Task: estimate the PET-OMAD-S (machine-learned potential) result for K2MgTiTe4 (I-42m, tetragonal) (remark: without LO-TO splitting).
Answer: maximum zone-center phonon frequency (no LO-TO splitting) 287 cm⁻¹